DFT results

Q: What does MACE-MPA-0 (machine-learned potential) give for PtPdSi₂ (Pmc2₁, no. 26)?
A: The lowest Γ-point phonon frequency excluding acoustic modes (imaginary reported as negative) is 45.66 cm-1.

Q: What does MACE-MPA-0 (machine-learned potential) give for Co₂PdNi₂ (I4mm, no. 107)?
A: The lowest Γ-point phonon frequency excluding acoustic modes (imaginary reported as negative) is 104.7 cm-1.

Task: estimate the PET-OMat-S (machine-learned potential) result for CoNiGeSi (Pmn21).
Answer: lowest Γ-point phonon frequency excluding acoustic modes (imaginary reported as negative) 124.5 cm-1

Q: What does DFT (PBE) give for RhCo₂ (P3̄m1, no. 164)?
A: The lowest Γ-point phonon frequency excluding acoustic modes (imaginary reported as negative) is 103.5 cm-1.

Q: What does AM05 give for Zn₅S₂Se₂Te (I4̄m2, no. 119)?
A: The lowest Γ-point phonon frequency excluding acoustic modes (imaginary reported as negative) is 41.20 cm-1.

Q: What does AM05 give for HgTiN2 (P3m1)?
A: The lowest Γ-point phonon frequency excluding acoustic modes (imaginary reported as negative) is 69.45 cm-1.

Q: What does PET-OMat-S+D3(BJ) (machine-learned potential) give for a sheet of PtS2 (P-3m1) (2 layers)?
A: The lowest Γ-point phonon frequency excluding acoustic modes (imaginary reported as negative) is 32.16 cm-1.

Task: estimate the MACE-MPA-0+D3(BJ) (machine-learned potential) result for Bi₄S₃Se₃ (C2/m, no. 12).
Answer: lowest Γ-point phonon frequency excluding acoustic modes (imaginary reported as negative) 42.80 cm-1

Task: estimate the PET-OMAD-S (machine-learned potential) result for TiMoC (P3m1).
Answer: lowest Γ-point phonon frequency excluding acoustic modes (imaginary reported as negative) 185.8 cm-1

Q: What does PET-MAD-S 1.6+D3(BJ) (machine-learned potential) give for BiSbS₂I₂ (Pmc2₁, no. 26)?
A: The lowest Γ-point phonon frequency excluding acoustic modes (imaginary reported as negative) is 28.47 cm-1.

Q: What does PBE+D3(BJ) give for InGaSe₃ (R3m, no. 160)?
A: The lowest Γ-point phonon frequency excluding acoustic modes (imaginary reported as negative) is 31.48 cm-1.

Q: What does DFT (PBEsol) give for In₆P₅As (Cm, no. 8)?
A: The lowest Γ-point phonon frequency excluding acoustic modes (imaginary reported as negative) is 49.71 cm-1.

Task: estimate the PET-OMat-S (machine-learned potential) result for TiIrSi₂ (P2₁/m, no. 11).
Answer: lowest Γ-point phonon frequency excluding acoustic modes (imaginary reported as negative) 98.97 cm-1

Q: What does MACE-MPA-0 (machine-learned potential) give for Ga4AlAs5 (Cm)?
A: The lowest Γ-point phonon frequency excluding acoustic modes (imaginary reported as negative) is 71.10 cm-1.

Q: What does PET-OMAD-S (machine-learned potential) give for SnSi3C4 (R3m)?
A: The lowest Γ-point phonon frequency excluding acoustic modes (imaginary reported as negative) is 112.3 cm-1.

Q: What does SevenNet-l3i5 (machine-learned potential) give for Co2GaAs (P21)?
A: The lowest Γ-point phonon frequency excluding acoustic modes (imaginary reported as negative) is 104.1 cm-1.

Task: estimate the MACE-MPA-0+D3(BJ) (machine-learned potential) result for Cs2Pt3S2Se2 (Fmm2).
Answer: lowest Γ-point phonon frequency excluding acoustic modes (imaginary reported as negative) 40.42 cm-1

Q: What does DFT (PBEsol) give for Hf2V2CN3 (C2/m)?
A: The lowest Γ-point phonon frequency excluding acoustic modes (imaginary reported as negative) is 141.9 cm-1.

Task: estimate the DFT (PBE) result for AgCuZn₂ (P4/mmm, no. 123).
Answer: lowest Γ-point phonon frequency excluding acoustic modes (imaginary reported as negative) 95.13 cm-1

Task: estimate the PET-MAD-S 1.6 (machine-learned potential) result for W₂GeSi₃ (Amm2, no. 38).
Answer: lowest Γ-point phonon frequency excluding acoustic modes (imaginary reported as negative) 154.0 cm-1

Task: estimate the MACE-MPA-0 (machine-learned potential) result for HgZrS₃ (R3̄c, no. 167).
Answer: lowest Γ-point phonon frequency excluding acoustic modes (imaginary reported as negative) -37.10 cm-1

Q: What does PET-MAD-S 1.6+D3(BJ) (machine-learned potential) give for Cd₂HgSeTe₂ (Imm2, no. 44)?
A: The lowest Γ-point phonon frequency excluding acoustic modes (imaginary reported as negative) is 15.53 cm-1.

Q: What does PET-MAD-S 1.6 (machine-learned potential) give for WMoC (P2₁2₁2, no. 18)?
A: The lowest Γ-point phonon frequency excluding acoustic modes (imaginary reported as negative) is 101.8 cm-1.

Task: estimate the PET-OMat-S (machine-learned potential) result for ZnSiCS (R3m, no. 160).
Answer: lowest Γ-point phonon frequency excluding acoustic modes (imaginary reported as negative) 137.1 cm-1